According to LAK on r2SCAN geometries, an In atom (bonded to 5 O; 3.11 Å from the defect) at interstitial H (charge -1; as a hydroxyl; nearest metals In at 2.8 Å, In at 2.9 Å, Ga at 2.9 Å, In at 3.0 Å and In at 3.1 Å) in amorphous In-Ga-O with In:Ga = 2:1 (remark: such values missed their lab check, which had only other elements; a learned potential made the glass; metals trap two of the electrons, and in HSE06 such forms are almost never as stable as charge +1; includes a lasting rearrangement of the glass) has a ¹¹⁵In quadrupole coupling C_Q (eQV_zz/h) of 328 MHz. At the r2SCAN level, an In atom (bonded to 6 O; 3.57 Å from the defect) at an O vacancy holding one H (charge +1; as H on metal; the missing O was bonded to 2 In, 1 Ga and 1 Zn; nearest metals Ga at 1.7 Å, In at 2.2 Å, In at 2.3 Å, Zn at 2.7 Å and Ga at 3.2 Å) in amorphous 3:1:1 indium-gallium-zinc oxide (remark: such values missed their lab check, which had only other elements; a learned potential made the glass; includes a lasting rearrangement of the glass; the sign means little, as η is near 1) shows a ¹¹⁵In quadrupole coupling C_Q (eQV_zz/h) of -288 MHz and an electric field gradient asymmetry parameter of 0.91. According to HSE06 on r2SCAN geometries, an In atom (bonded to 5 O; 3.10 Å from the defect) at an O vacancy holding two H (charge +2; as one H on metal and a hydroxyl; the missing O was bonded to 4 Zn; nearest metals Zn at 1.7 Å, Zn at 2.0 Å, Zn at 2.2 Å, Zn at 2.6 Å and In at 3.1 Å) in amorphous In-Zn-O with In:Zn = 1:5 (remark: such values missed their lab check, which had only other elements; a learned potential made the glass; includes a lasting rearrangement of the glass) has a ¹¹⁵In quadrupole coupling C_Q (eQV_zz/h) of -220 MHz. According to HSE06 on r2SCAN geometries, an In atom (bonded to 6 O; 2.94 Å from the defect) at an O vacancy (charge +2; the missing O was bonded to 2 In and 1 Ga; nearest metals Ga at 2.3 Å, In at 2.5 Å, In at 2.5 Å, Ga at 2.6 Å and In at 2.9 Å) in amorphous In-Ga oxide (In:Ga = 3:1) (remark: such values missed their lab check, which had only other elements; a learned potential made the glass) has a ¹¹⁵In quadrupole coupling C_Q (eQV_zz/h) of 243 MHz. At the LAK on r2SCAN geometries level, an In atom (bonded to 5 O; 3.42 Å from the defect) at an O vacancy with one H 2.2 Å away (charge -1; as H on metal; the missing O was bonded to 1 Ga and 2 Zn; the metals nearest to the vacant site are Zn at 1.6 Å, Ga at 1.7 Å, Zn at 1.7 Å, Zn at 2.7 Å and Zn at 3.3 Å) in amorphous InGaZnO4 (remark: such values missed their lab check, which had only other elements; a learned potential made the glass; it may ionize in a larger cell; metals trap two of the electrons, and in HSE06 such forms are almost never as stable as charge +1) shows a ¹¹⁵In quadrupole coupling C_Q (eQV_zz/h) of -157 MHz. According to LAK on r2SCAN geometries, an In atom (bonded to 6 O at 2.12 to 2.28 Å) in amorphous In-Zn-O with In:Zn = 2:1 (quenched, defect-free, sample ID 7) (remark: such values missed their lab check, which had only other elements; a learned potential made the glass) has a ¹¹⁵In quadrupole coupling C_Q (eQV_zz/h) of -166 MHz. At the r2SCAN level, an In atom (bonded to 6 O; 3.84 Å from the defect) at an O vacancy (charge +2; the missing O was bonded to 2 In and 2 Zn; nearest metals Zn at 2.3 Å, In at 2.4 Å, In at 2.4 Å, Zn at 2.7 Å and In at 3.8 Å) in amorphous In-Zn oxide (In:Zn = 5:1) (remark: such values missed their lab check, which had only other elements; a learned potential made the glass) shows a ¹¹⁵In quadrupole coupling C_Q (eQV_zz/h) of 180 MHz and an electric field gradient asymmetry parameter of 0.60. According to LAK on r2SCAN geometries, an In atom (with a share of the trapped electrons; neighbours O at 2.09, 2.12, 2.27 and 2.54 Å; nearest metal Zn at 2.54 Å; 5.04 Å from the defect) at interstitial H (charge -1; as a hydroxyl; nearest metals Zn at 2.3 Å, Zn at 2.4 Å, Zn at 2.5 Å, Zn at 2.6 Å and In at 2.8 Å) in amorphous In-Ga-Zn oxide (In:Ga:Zn = 2:1:3) (remark: such values missed their lab check, which had only other elements; a learned potential made the glass; metals trap two of the electrons, and in HSE06 such forms are almost never as stable as charge +1; includes a lasting rearrangement of the glass) has a ¹¹⁵In quadrupole coupling C_Q (eQV_zz/h) of -479 MHz and an electric field gradient asymmetry parameter of 0.25. At the r2SCAN level, an In atom (bonded to 5 O; 2.54 Å from the defect) at interstitial H (charge +1; as a hydroxyl; nearest metals Ga at 2.3 Å, In at 2.5 Å, Ga at 2.8 Å, In at 2.9 Å and Zn at 3.0 Å) in amorphous In-Ga-Zn oxide (In:Ga:Zn = 5:1:3) (remark: such values missed their lab check, which had only other elements; a learned potential made the glass; includes a lasting rearrangement of the glass) shows a ¹¹⁵In quadrupole coupling C_Q (eQV_zz/h) of 209 MHz and an electric field gradient asymmetry parameter of 0.76. At the LAK on r2SCAN geometries level, an In atom (bonded to 6 O at 2.10 to 2.34 Å) in amorphous In-Zn oxide (In:Zn = 1:1) (defect-free, quenched sample 6) (remark: such values missed their lab check, which had only other elements; a learned potential made the glass) shows a ¹¹⁵In quadrupole coupling C_Q (eQV_zz/h) of -264 MHz. According to LAK on r2SCAN geometries, an In atom (bonded to 5 O at 2.05 to 2.27 Å) in amorphous 10:1:1 indium-gallium-zinc oxide (quenched, defect-free, sample ID 5) (remark: such values missed their lab check, which had only other elements; a learned potential made the glass) has a ¹¹⁵In quadrupole coupling C_Q (eQV_zz/h) of -168 MHz. According to HSE06 on r2SCAN geometries, an In atom (bonded to 5 O; 3.57 Å from the defect) at an O vacancy holding two H (charge +2; as one H on metal and a hydroxyl; the missing O was bonded to 2 Ga; nearest metals Ga at 1.8 Å, Ga at 2.0 Å, Ga at 2.7 Å, In at 3.3 Å and In at 3.5 Å) in amorphous In-Ga oxide (In:Ga = 1:2) (remark: such values missed their lab check, which had only other elements; a learned potential made the glass) has a ¹¹⁵In quadrupole coupling C_Q (eQV_zz/h) of -260 MHz.